Within PBEsol on HSE06 geometries, nitrogen on the boron site (NB) in c-boron nitride (charge +1, spin 1/2, about C3v symmetry, nucleus: N with 3 N at 1.46 Å, part of the defect, 2.03 Å from the atom with the most spin) is found to have a ¹⁴N isotropic hyperfine coupling constant of 121 MHz, a ¹⁴N anisotropic hyperfine constant b (A∥ = a + 2b) of 18.5 MHz, an e²Qq/h (¹⁴N) of -6.77 MHz and a net unpaired spin inside the atomic Voronoi polyhedron of 0.307 electrons.
Within r²SCAN, a calcium-on-tin substitution (CaSn) in tetragonal rutile tin(IV) oxide (net spin 2 μB at charge 0 and 1 μB at charge -1) (remark: the spin is unsure; a lower electronic state was found; such values missed their lab check) is found to have a photoluminescence linewidth at 0 K for recombination of a conduction-band electron with the defect in charge state 0 of 0.37 eV.
Within r2SCAN + harmonic transition-state theory, diffusion of interstitial boron in nickel monosilicide (NiSi) (space group Pnma, no. 62) (in the slowest direction, along [001]) (remark: not checked against measurements; the barrier for three-dimensional diffusion is at rougher settings; one hop wasn't confirmed by a DFT saddle, so a barrier may be higher; most of the impurity would be trapped at vacancies, so a measured diffusivity would be lower) is found to have a base-10 logarithm of the diffusivity D (m²/s) at 100 °C of -20.8, a base-10 logarithm of the diffusivity D (m²/s) at 400 °C of -14.3, a base-10 logarithm of the diffusivity D (m²/s) at 800 °C of -11.3, an Arrhenius activation energy Ea of diffusion at 400 °C of 1.08 eV and a base-10 logarithm of the Arrhenius prefactor for diffusion in m²/s at 400 °C of -6.2.
A C atom (bonded to 2 H, C and S) of intact adsorbed EtSH on fluorinated m-HfO2(001) with 7.6 bridging F/nm² (coverage 0.95 per nm²) was studied in PBEsol ΔSCF on r2SCAN+rVV10 geometries (remark: not checked against measurements; one of several forms of this termination; the surface is metastable, as it has a lower form), where its C 1s core-level shift vs. C bonded to 2 H, C and S in gas-phase EtSH equals -0.41 eV.
an N vacancy near the interface of Si3N4 on GaN(1-100) (2.5 Å into the amorphous Si3N4 from interface 2, at a site bonded to 3 Si) was studied in TASK (remark: one site in one model; the same calculation in HSE06 missed its lab check), where its +1/0 trap level above the GaN valence band edge equals 2.89 eV.
the reaction MoH2Cp2* → MoH2(Cp)* + (Cp)* on Mo(110) was studied in RPBE//rev-vdW-DF2 (remark: it probably has a faster way to split), where its transition-state energy relative to the gas-phase reactant equals -2.17 eV.
Within r2SCAN+rVV10//rev-vdW-DF2, the Co(CO)3(NO)/CoAl(110) adsorption system (Al/Co-terminated, 4.4 CH3/nm² preadsorbed) (0.91 nm² cell) (remark: the slab's lower magnetic state isn't used; a rough estimate, and no saddle) is found to have an E_pen through the adlayer (relative to the gas phase) of 0.35 eV.
Within RPBE, a single Nb adatom at a close-packed step of fcc Co(100) (remark: the same calculation in r2SCAN+rVV10 missed its lab check on barriers; the adatom is metastable, as it's lower once it enters or rearranges the surface) is found to have a hopping activation energy on the upper side of the step, on the terrace of 0.577 eV, an edge-diffusion activation barrier at the lower step edge (hop mechanism) of 0.240 eV, an Ea for step descent by hopping (initial state at the upper step edge) of 1.159 eV, a Schwoebel barrier for hopping over the step edge (descent saddle less terrace saddle) of 0.715 eV, an activation energy for step descent via the exchange mechanism, starting at the upper edge of 0.533 eV and an Ehrlich-Schwoebel (ES) barrier, exchange mechanism, as descent saddle minus terrace saddle of 0.088 eV.